monoclinic Au2SbP2 (C2/m, monoclinic) by DFT-r2SCAN -> LSPR quality factor −ε′/ε″ (λ = 633 nm) 0.00, reflectance (633 nm) 53 %, visible light transmittance of a film 10 nm thick 23 %, absolute reflectance anisotropy between polarizations at 633 nm 2 points, average interband ε2 from 800 to 2500 nm 20.8, volume-normalized absorption cross-section of a small spherical particle in water, averaged over λ = 700–1350 nm 3.0 μm² per μm³
Cs2TeO4 (C2/m) by DFT-HSE06 -> calculated minimum direct band gap 4.90 eV
monoclinic Mg7H10F4 (C2/m, monoclinic) by HSE06, of the electrons alone, at long wavelengths -> optical birefringence 0.190, refractive index (RI) 1.471
BaCo2P2 (I4/mmm) by DFT-r2SCAN -> flat-surface absorptance averaged over the solar spectrum 52 %, LSPR quality factor −ε′/ε″ (λ = 800 nm) 0.20, reflectance (800 nm) 51 %, visible light transmittance of a film 10 nm thick 42 %, absolute reflectance anisotropy between polarizations at 800 nm 1 points
rhombohedral ThPaC2 (R-3m, rhombohedral) by DFT-r2SCAN -> net magnetic moment μ 0.00 μ_B/atom
cubic TaPtTl (F-43m, cubic) by DFT-r2SCAN -> net magnetic moment μ 0.00 μ_B/atom
tetragonal SrBr2F (I4/mmm, tetragonal) by r2SCAN+rVV10 -> ρ_calc 3.74 g/cm3, decomposition energy (negative if stable) 72 meV per atom, energy of cohesion 3.95 eV/atom
monoclinic NbOF3 (niobium oxytrifluoride) (Cm, monoclinic) by r2SCAN+rVV10 -> E_form -3.23 eV/atom
tetragonal NaAu5Cd4 (P4/mmm, tetragonal) by r2SCAN+rVV10 -> E_form -0.20 eV/atom
rhombohedral NaSnP (R3m, rhombohedral) by r2SCAN+rVV10 -> cell volume per atom 25.6 Å^3/atom
trigonal K3BaMgSn (P3m1, trigonal) by DFT-r2SCAN -> net magnetic moment μ 0.05 μ_B/atom
orthorhombic Cs2LiAlAs2 (Ibam, orthorhombic) by a fit to the RPA's screening (on r2SCAN's bands) -> range-separation parameter μ 1.15 Å⁻¹
orthorhombic CsKSnF4 (Pnma, orthorhombic) by DFT-r2SCAN -> E_form -2.74 eV/atom
tetragonal CoCu2Ga4 (P4/mmm, tetragonal) by DFT (LDA) -> cell volume per atom 13.1 Å^3/atom
monoclinic LiCo3O4 (C2/m, monoclinic) by r2SCAN+U -> cell volume per atom 9.2 Å^3/atom
hexagonal BaAu2H (P-6m2, hexagonal) by DFT-r2SCAN -> bulk resistivity at room temperature 20.8 μΩ-cm
ScTeI (F-43m) by r2SCAN+D4 -> ρ_calc 4.87 g/cm3, decomposition energy (negative if stable) 26 meV per atom
monoclinic Pb(SCN)2 (lead(II) thiocyanate) (C2/c, monoclinic), gap: own, wavelength: 589, thickness: 500 by DFT-r2SCAN -> optical anisotropy Δn (589 nm) 0.841, Abbe number 8.2
orthorhombic Zr2Tc (Cmcm, orthorhombic) by DFT-r2SCAN -> ρ_calc 7.92 g/cm3, decomposition energy (negative if stable) -7 meV per atom, energy of cohesion 6.19 eV/atom, DOS(EF) 0.67 per eV per atom
rhombohedral ScBr3 (scandium tribromide) (R-3, rhombohedral) by r2SCAN+D4 -> cell volume per atom 30.6 Å^3/atom
reidite (ZrSiO4) (I41/a) by DFT-r2SCAN -> static k value 14.9 [lab value: ZrSiO4 (zircon, I41/amd): static permittivity 12 (ceramic, approximate value)]
tetragonal Na3In4Te8 (P422, tetragonal), element: Na, at: M by r2SCAN+rVV10, harmonic -> r2SCAN frequency of the lowest optical mode at Γ (negative values denote imaginary frequencies) 33 cm^-1, max. phonon frequency at q = 0 (r2SCAN, without NAC) 193 cm^-1, lowest cell-doubling phonon frequency (r2SCAN, negative if imaginary) 11 cm^-1, largest imaginary phonon frequency (r2SCAN, given as negative, 0 if none) 0 cm^-1, highest r2SCAN phonon frequency 193 cm^-1, avg. phonon freq. (DFT, r2SCAN) 94 cm^-1
hexagonal Li3MnCuAs2 (P63mc, hexagonal) by DFT-r2SCAN -> maximum atomic magnetic moment μ_max 4.15 μ_B, μ0M 0.00 T, energy of the lowest non-ferromagnetic order relative to the ferromagnetic state -129 meV per magnetic atom
Na4CaP6O18 (C2/c) by HSE06, on the structure from r2SCAN, of the electrons alone, at long wavelengths -> HSE06-calculated refractive-index anisotropy Δn 0.019, index of refraction calculated with HSE06 1.520 [lab value: Na4CaP6O18 (phase not stated): refractive index 1.564 (at 589 nm, middle principal value)]
cubic Rh2TiGa (Fm-3m, cubic) by r2SCANh -> cell volume per atom 13.9 Å^3/atom
trigonal Ge2Sb2Te2Se3 (P-3m1, trigonal) by vdW-DF-cx -> cell volume per atom 26.4 Å^3/atom
Ti2InN (P63/mmc) by linear response in r2SCAN -> electron-phonon coupling constant λ 0.44
hexagonal Au2CdIn2 (P63/mmc, hexagonal) by r2SCAN, from the optical spectrum -> Drude plasma energy ħω_p 7.20 eV
rhombohedral Ti4CO2N (R-3m, rhombohedral) by PET-OMat, quasi-harmonic to first order (on a structure that the potential relaxed and DFT didn't) -> average linear thermal expansion coefficient at 300 K (machine-learning potential) 8.0 10⁻⁶/K, average coefficient of linear thermal expansion between 300 and 1000 K from a machine-learned interatomic potential 9.6 10⁻⁶/K, mean Grüneisen constant at 300 K using a machine-learned force field 1.61, axial thermal expansivity along a at T = 300 K using a machine-learned force field 9.2 10⁻⁶/K, αb (300 K, MLIP) 9.2 10⁻⁶/K, coefficient of linear thermal expansion parallel to c at 300 K (machine learning force field) 5.5 10⁻⁶/K
α-tetraphosphorus tetrasulfide by r2SCAN+rVV10 with independent particles and HSE06's gap, where absorption reaches 1 per μm (remark: by direct transitions alone, 0.17 eV above the indirect gap) -> photon energy at which the absorption coefficient reaches 1 μm⁻¹ 3.07 eV
orthorhombic PtOsO4 (Cmmm, orthorhombic) by DFT-PBEsol -> ρph(300 K) along the most conductive axis 64.80 μΩ-cm, electrical resistivity anisotropy ratio (max/min) 2.94, phonon-limited electrical resistivity at 77 K from the Ziman formula 9.54 μΩ-cm, temperature coefficient of resistivity (TCR) due to electron-phonon scattering at 300 K 0.414 % per K, Drude relaxation time at 300 K 5.8 fs, ħω_p (PBEsol) 3.02 eV
Cd6Se5Br2 (I-4m2) by r2SCAN+D4, averaged at 300 K -> direction-averaged hole mass 1.03 m0